DFT (PBEsol) run on orthorhombic Sc₃As₂Se [Immm, no. 71] (remark: without LO-TO splitting) finished: top zone-centre optical mode = 262 cm^-1
DFT (r2SCAN) run on rhombohedral CsLi₂BiBr₆ [R3̄, no. 148] (remark: without LO-TO splitting) finished: top zone-centre optical mode = 246 cm^-1